First-principles data

Q: What does PET-OMAD-S (machine-learned potential) give for $\mathrm{W_{Ti}}$ in SnPdTi$_{6}$ [Pm$\bar{3}$] (site fraction 1/24)?
A: The energy of substitution is 0.56 eV.

Task: estimate the PBEsol result for $\mathrm{Ge_{Ga}}$ (9-fold site) in GaMg$_{2}$ [P31c] (site fraction 1/18) (remark: doubtful: the cells may differ in a second way, such as a distortion that only some of them made, so their differences needn't come from the stated change).
Answer: energy of substitution -0.07 eV

Q: What does HSE06 give for $\mathrm{Sr_{La}}$ in LaMg$_{3}$Ca$_{2}$ [P4/mmm] (site fraction 1/4)?
A: The energy of substitution is 0.22 eV.

Q: What does LDA give for $\mathrm{Fe_{Ru}}$ in ZnCoRuTa [F$\bar{4}$3m] (site fraction 1/8) (remark: doubtful: it includes the strain energy of another functional's geometry)?
A: The energy of substitution is 0.16 eV.

Q: What does PBEsol give for Hf substituting for Ti in TiMnCu4Ga2 [P4/mmm] (1 in 4)?
A: The energy of substitution is 0.10 eV.

Task: estimate the HSE06 result for $\mathrm{Si_{As}}$ in B$_{4}$PAsSb$_{2}$ [Pmm2] (site fraction 1/8) (remark: doubtful: it includes the strain energy of another functional's geometry).
Answer: energy of substitution 0.81 eV

Q: What does PET-OMAD-S (machine-learned potential) give for Ti substituting for Zr in Zr4Ru7Si6 [Im-3m] (1 in 8)?
A: The energy of substitution is 0.62 eV.

Q: What does LDA give for $\mathrm{Na_{Nb}}$ in layered lithium niobite (site fraction 1/8) (remark: doubtful: it includes the strain energy of another functional's geometry)?
A: The energy of substitution is 3.38 eV.